Simulation summary

C5 Ge1 Si5 Sn1 in P3m1 was studied in GFN1-xTB (tight binding), where its DOS near EF (about ±0.4 eV) equals 0.075 states/eV per atom.
A (112̄0)-oriented surface of hexagonal-diamond Ge in P6₃/mmc (H-terminated 10.0 Å slab) was studied in DFT-LDA, where its E_vac − E_VBM equals 4.53 eV.
Within DFT (PBE), Al1 Co2 Ni1 in I4/mmm is found to have an a-axis lattice constant of 3.552 angstrom, a c-axis length of 7.231 angstrom, a D_calc of 7.411 g/cm3, a mean nearest-neighbour distance of 2.511 angstrom and a closest atom–atom distance of 2.511 angstrom.
Within DFT (PBEsol), a (100)-oriented surface of Co2 Ni1 Si6 in Immm (film thickness 7.5 Å) is found to have a WF of 5.08 eV.